{"formula": "gas-phase dissociation Hf(MeCp)Me(OMe)⁻ → HfMe(OMe) + MeCp⁻", "xc": "ωB97M-V//ωB97X-D3(BJ)", "remark": "not checked against measurements; more diffuse functions might bind the anion more", "E_diss at 0 K [eV]": 2.87}
{"formula": "the gas-phase dissociation CH2=CMeCOOMe⁻ → CH3C(CH2)C(O)OCH2⁻ + H", "case": "parent molecule: methyl methacrylate", "xc": "ωB97M-V//ωB97X-D3(BJ)", "remark": "not checked against measurements; the ion is at best metastable", "E_diss at 0 K [eV]": 3.44}
{"formula": "the gas-phase dissociation MoCp(CO)2(NO)⁻ → Mo(CO)2(NO) + Cp⁻", "xc": "ωB97M-V//ωB97X-D3(BJ)", "remark": "not checked against measurements; the double hybrid and the other functionals disagree", "E_diss at 0 K [eV]": 4.19}
{"formula": "gas-phase dissociation Ir(acac)(cod)⁻ → Ir(cod)⁻ + acac", "case": "acac: acetylacetonato, cod: 1,5-cyclooctadiene", "xc": "ωB97M-V//ωB97X-D3(BJ)", "remark": "not checked against measurements", "E_diss at 0 K [eV]": 4.97}